First-principles data

With transition-state theory on r2SCAN+rVV10, we obtain for the reaction [C5H9O2]* + Mo(CO)6 → [C5H9O2]Mo(CO)5* + CO at a full inhibitor layer of pivalic acid (bound by tBuCOOH + OH* → C5H9O2* + H2O; 2.8 per nm²) on amorphous SiO2 with 4.1×10¹⁴ OH/cm² (1.45 nm² cell, gas at 10 Pa) (remark: not checked against measurements; one patch of a glass that a learned potential made; the slab has a lower form; with estimated vibrations) a log10 of the net rate per site in s⁻¹ at 150 °C, ignoring competing reactions of -11.6, a log10 of the net rate per site in s⁻¹ at 250 °C, ignoring competing reactions of -9.4 and a log10 of the net rate per site in s⁻¹ at 350 °C, ignoring competing reactions of -7.8.